Computed values

Crystal; Symmetry; Functional; Real part of the relative permittivity at 633 nm; Imaginary part of the dielectric function at 633 nm
hexagonal Y3Mg3Rh2Al; P-62m; r²SCAN; -5.4; 20
orthorhombic Hf5Ru6Ga; Immm; r²SCAN; 11; 22
monoclinic La4IrPSe2; P2/m; r2SCAN+rVV10; 9.8; 2.9
tetragonal La2Pd4SnSi3; P-4m2; r²SCAN; -2.5; 14
Y2CoGaC; P4/mmm; r²SCAN; -0.63; 20
orthorhombic La2IrAgGe4; Amm2; r²SCAN; 1.1; 16
rhombohedral BiSb2As; R3m; r2SCAN+rVV10; 19; 30
orthorhombic ScNiRuIn; Pmmm; r²SCAN; -1.8; 19
Hf6N; P-31m; r²SCAN; 6.6; 20
tetragonal SrLaB12; P4/mmm; r²SCAN; 5.9; 0.71
orthorhombic Ru2Ir; Cmcm; r²SCAN; 7.5; 45
orthorhombic LaYAu; Amm2; r²SCAN; -5.7; 19